(SCl2)(POCl3) (space group P-1) was studied in r2SCAN+D4, where its volume equals 25.7 Å³/atom.

SrAl2C2 (space group Pnma, no. 62) was studied in DFT (r2SCAN), where its volume equals 13.6 Å³/atom.

Pb6As2S11 (space group P-3, no. 147) was studied in DFT (r2SCAN), where its volume equals 30.8 Å³/atom.

MgNi3Ge2O8 (space group R-3m, no. 166) was studied in r2SCAN+U, where its volume equals 10.0 Å³/atom.

Within DFT (r2SCAN), VCr2B2 (space group Cmmm, no. 65) is found to have a volume of 9.1 Å³/atom.

Within DFT (r2SCAN), HfMnRh2 (space group Fm-3m, no. 225) (NSP calculation) is found to have a volume of 14.9 Å³/atom.

Within DFT (r2SCAN), LaNi3Cu2Ge3 (space group Cmcm, no. 63) is found to have a volume of 15.3 Å³/atom.

Within DFT (r2SCAN), KMnCl3 (space group Pnma) is found to have a volume of 24.4 Å³/atom.